Calculated properties

crystal	space group	system	functional	remark	result
α-cristobalite SiO2(101) surface with 4.9 single silanol groups per nm²	-	N atom (in C6H20HfN3O3Sn; bonded to 2 C and Hf; one of 2 alike) of the adsorbed product of the step Sn-O-H* + Hf(NMe2)4 → Sn-O-Hf(NMe2)3* + HNMe2 (earlier: SnCl4 binds at O-H and loses Cl as HCl, then H2O replaces the grafted group's Cl with OH, releasing HCl (three times)), θ = 0.61 nm⁻²	HSE06 ΔSCF on r2SCAN+rVV10 geometries	not checked against measurements; the product may have lower forms	core-level N 1s binding-energy shift (relative to N bonded to 2 C and Hf in gaseous Hf(NMe2)4) 0.33 eV
gaseous tris(acetylacetonato)iridium (Ir(acac)3)	-	C atom (bonded to O and 2 C; one of 6 alike), isolated molecule	PBEsol ΔSCF on r2SCAN+rVV10 geometries	its lab check passed, but lacked some of these elements	core-level C 1s binding energy (from the vacuum level, calibrated to one measured line) 291.48 eV; core-level C 1s binding-energy shift (relative to C bonded to 4 H in gaseous CH4) 0.64 eV
Ge (Fd-3m) with Bi on 0.463% of the Ge sites (2.0×10²⁰ cm⁻³)	-	periodic array of neutral dopants, at the undoped r2SCAN lattice, no spin-orbit coupling, conduction band edge taken at L	TASK on r2SCAN geometries	not checked against measurements	Fermi level above the conduction band edge (undoped host with as many electrons in rigid bands) 0.199 eV; density of states at the Fermi level (undoped host with as many electrons in rigid bands) 1.6e+21 per eV per cm³
adsorbed Cu monomer at a type-B step (triangular microfacet) on Al(111)	-	-	transition-state theory on RPBE with r2SCAN+rVV10's prefactor	the same calculation in r2SCAN+rVV10 missed its lab check on barriers	rate per path of descending the step by a hop (25 °C) 8.6e+07 s⁻¹; rate per path of descending the step by a hop (100 °C) 6.9e+08 s⁻¹; rate per path of descending the step by a hop (250 °C) 7.4e+09 s⁻¹; rate per path of descending the step by a hop (400 °C) 2.8e+10 s⁻¹
amorphous InGaZnO4 of low density (4.75 g/cm³)	-	O atom (neighbours Zn at 2.01 Å (which has 4 O), Ga at 2.02 Å (3 O), In at 2.21 Å (5 O), In at 2.21 Å (4 O); 2.51 Å from the defect) at an O vacancy (charge 0; the missing O was bonded to 2 In and 1 Ga; nearest metals Ga at 1.4 Å, In at 1.7 Å, In at 2.3 Å, Ga at 3.3 Å and Zn at 3.8 Å)	LAK ΔSCF on r2SCAN geometries	not checked against measurements; a learned potential made the glass	core-level O 1s binding-energy shift (relative to its element's mean in the defect-free film) -0.06 eV
CH3CHNCH3 on the mixed aluminum/nickel-terminated NiAl (110) surface	-	-	r2SCAN+rVV10//rev-vdW-DF2	the same calculation in rev-vdW-DF2 missed its lab check on binding energies	harmonic free energy of adsorption at 10 Pa (200 °C) 0.13 eV; harmonic free energy of adsorption at 10 Pa (300 °C) 0.37 eV; harmonic free energy of adsorption at 10 Pa (400 °C) 0.61 eV
gaseous NbO(OMe)3⁻	-	doublet, anion of: trimethoxooxoniobium	ωB97X-D3(BJ)	-	shortest Nb-O distance (center to ligand) 1.745 Å; longest Nb-O distance (center to ligand) 1.999 Å; smallest O-Nb-O angle 96 degrees; largest O-Nb-O angle 134 degrees
zinc-blende GeSi	F-43m	C on Si's site, ordered model, neutral	HSE06 (partly with r2SCAN force constants) + T-matrix and Boltzmann transport	the same calculation in r2SCAN missed its lab check; the real, disordered material conducts heat much less well	threshold defect concentration (lowering the lattice thermal conductivity at 300 K by 10%) 1.8e+19 cm⁻³; threshold defect concentration (lowering the lattice thermal conductivity at 300 K by 50%) 3.6e+20 cm⁻³
PtS2 monolayer on a polar CuInP2S6 monolayer	-	√3×√3 on 1×1 cells, rotated by 30°, the polar layer strained to fit, as the polar layer's dipole switches from away from PtS2 to toward it	HSE06-D3(BJ) on r2SCAN+rVV10 geometries	not checked against measurements	change in the electrostatic potential step (vacuum above minus below) 1.139 V
breaking of the Ga-N bond in a cluster model of GaN, Ga(OH)2(H2O)-NHGa(OH)2(H2O), on reaction with Cl⁻ in the aqueous phase	-	plus 3 explicit H2O, etchant conc. 1 M, route beginning with attachment of the incoming group to the metal	ωB97M-V/SMD//B3LYP-D4	this method missed its lab check; the metal has fewer neighbors than in many solids, so may react far more easily than its film; the metal may hold too few waters; ωB97M-V's barriers on metals are below measured ones; forms with a further bridge, which can be much lower, were left out	gas-phase electronic part of the Gibbs energy barrier at 25 °C 55.8 kJ/mol; continuum solvation part of the Gibbs energy barrier at 25 °C 4.2 kJ/mol; zero-point part of the Gibbs energy barrier at 25 °C -7.5 kJ/mol; thermal enthalpy part of the Gibbs energy barrier at 25 °C -0.5 kJ/mol; entropic (-TΔS) part of the Gibbs energy barrier at 25 °C 1.3 kJ/mol
Mo3Si	Pm-3n	-	PBEsol on rescaled r2SCAN geometries	not checked against measurements	bulk ballistic conductance per area at 300 K (along [100]) 0.810 ×10¹⁵ S/m²
bare Mo(110)	-	band of the antisymmetric C-H stretch of CH3 bonded to C (2 modes per cell) at the reacting site after the step EtSH → SEt* + H* (EtSH dissociates at a bond to H), 1.1 nm² cell	r2SCAN+rVV10	such values missed their lab check in r2SCAN+rVV10; the product may have lower forms	harmonic wavenumber of the band's lowest mode 3088 cm-1; harmonic wavenumber of the band's highest mode 3093 cm-1